First-principles data

α-cristobalite SiO₂(101) surface with 4.9 single silanol groups per nm², N atom (bonded to 3 C and Al) of intact adsorbed AlH3(NEtMe2), 0.61 nm⁻² coverage | r2SCAN ΔSCF on r2SCAN+rVV10 geometries (remark: not checked against measurements) | core-level N 1s binding-energy shift (relative to N bonded to 3 C and Al in gaseous AlH3(NEtMe2)) -0.50 eV | initial-state part of the N 1s shift (relative to N bonded to 3 C and Al in gaseous AlH3(NEtMe2)) 0.09 eV | final-state (screening) part of the N 1s shift (relative to N bonded to 3 C and Al in gaseous AlH3(NEtMe2)) -0.59 eV
am-InGaZnO₄ with a surface OH concentration of 6.9 per nm², N atom (bonded to 2 C and Ta; one of 2 alike) of intact adsorbed Ta(NMe2)5, 0.86 nm⁻² coverage | PBEsol ΔSCF on r2SCAN+rVV10 geometries (remark: not checked against measurements; one small patch, and a learned potential made the glass; the surface is metastable, as it has a lower form; at best metastable, as a reacted form is lower) | core-level N 1s binding-energy shift (relative to N bonded to 2 C and Ta in gaseous Ta(NMe2)5, 1.44, 1.45 and 2.03 Å from its heavy neighbours) -0.72 eV
boron nitride [#216], missing B atom, charge -3, atom: N with 3 B at 1.46 Å, 1.7 Å from the defect | PBEsol ΔSCF on r2SCAN geometries (remark: such values missed their lab check) | ΔEB(N 1s) relative to the perfect crystal -4.23 eV
bare (0001)-oriented β-Si₃N₄ surface, N atom (in C3H8N; bonded to 2 C, and to Si of the surface) of the adsorbed product of the step Hf(NEtMe)4 → Hf(NEtMe)3* + NEtMe*, 0.67 nm⁻² coverage | r2SCAN ΔSCF on r2SCAN+rVV10 geometries (remark: not checked against measurements; the surface is metastable, as it has a lower form; the product may have lower forms) | EB(N 1s) − EB(N 1s of N bonded to 2 C and one Hf in gaseous TEMAH) 0.65 eV | N 1s binding energy shift excluding final-state screening, with respect to N bonded to 2 C and Hf in gas-phase TEMAHf 1.40 eV | N 1s final-state shift vs. N bonded to 2 C and Hf in TEMAHf vapor -0.75 eV
am-HfO₂ with a surface OH concentration of 6.7 per nm², N atom (in C8H25HfN4; bonded to 2 C and Hf, and to Hf of the surface) of reacted Hf(NMe2)4 (turned into C8H25HfN4 (with H from the slab, on Hf and O)), 0.84 nm⁻² coverage | r2SCAN ΔSCF on r2SCAN+rVV10 geometries (remark: not checked against measurements; one small patch, and a learned potential made the glass; other products may be lower) | N 1s binding energy minus that of N bonded to 2 C and one Hf in Hf(NMe2)4 gas -0.53 eV | N 1s binding-energy shift excluding final-state relaxation (reference: N bonded to 2 C and Hf in the gas-phase Hf(NMe2)4 precursor) 0.52 eV | N 1s final-state shift referenced to N bonded to 2 C and Hf in gaseous TDMAHf -1.05 eV
gallium nitride, F–Mg complex (F_N–Mg_Ga), charge +1, atom: N with 3 Ga at 1.91 to 1.92 Å and 1 Mg at 1.99 Å, 2.0 Å from the defect | PBEsol ΔSCF on r2SCAN geometries (remark: such values missed their lab check) | ΔEB(N 1s) relative to the perfect crystal -0.29 eV
aluminum nitride, O–vacancy complex (O_N–V_N), charge -2, atom: N with 4 Al at 1.83 to 1.91 Å, 3.2 Å from the defect | PBEsol ΔSCF on r2SCAN geometries (remark: such values missed their lab check; less sure, as charge may have moved towards the hole) | ΔEB(N 1s) relative to the perfect crystal -1.37 eV